First-principles data

When 1-hexyne adsorbed on model SiOCH: methylated a-SiO$_2$, 2.8 Si-CH$_3$ nm⁻², 1.4 OH nm⁻² (1.45 nm² supercell) is calculated with HSE06-D3(BJ)//r2SCAN+rVV10 (remark: not checked against measurements; one patch of a glass that a learned potential made; the slab may have a lower form), the molecular adsorption energy (negative if bound) is -0.86 eV.